Calculated properties

[GGA-PBEsol] orthorhombic Ni2CuAl3 (Cmmm, No. 65): bulk modulus = 160 GPa
[PET-OMat-S (machine-learned potential)] orthorhombic Bi2OTe2 (Cmc21, No. 36): bulk modulus = 25 GPa
[GGA-PBEsol] SrSnZnSb2 (Cmc21): bulk modulus = 41 GPa
[MACE-MPA-0 (machine-learned potential)] orthorhombic SnGeMo2O8 (Imm2, No. 44) (remark: not the ground state): bulk modulus = 202 GPa
[SOGGA] LiInS2 (P3m1): bulk modulus = 53 GPa
[PET-OMAD-S (machine-learned potential)] rhombohedral PtAl4Si (R-3m, No. 166): bulk modulus = 100 GPa
[GGA-PBEsol] rhombohedral InGaB2N4 (R3m, No. 160): bulk modulus = 214 GPa
[GGA-PBEsol] Au2InSn7 (P1): bulk modulus = 62 GPa